| Crystal | Symmetry | Method | Mean interatomic distance between zinc and its 12 nearest neighbouring atoms [Å] | Mean interatomic distance between copper and its 12 nearest neighbouring atoms [Å] |
|---|---|---|---|---|
| Ti3Zn2CuGa6 | C2/m | r2SCAN | 2.753 | 2.734 |